| formula | symmetry | method | states at the Fermi level [per eV per atom] |
|---|---|---|---|
| La3Sb | Pm-3m | r2SCAN+rVV10 | 1.11 |
| SrAg3In2 | P63/mmc | r2SCAN | 0.39 |
| Sr2IrPt3Si4 | P-4m2 | r2SCAN | 0.35 |
| Y2Mg3Au2 | C2/m | r2SCAN | 0.49 |
| CaAu2In2 | P21/m | r2SCAN | 0.29 |
| NiAu2ScO6 | C2/c | r2SCAN+U | 0.29 |
| Rb4PuO4 | C2/m | r2SCAN+rVV10 | 0.096 |
| Mn5Co6As | Immm | r2SCAN | 0.57 |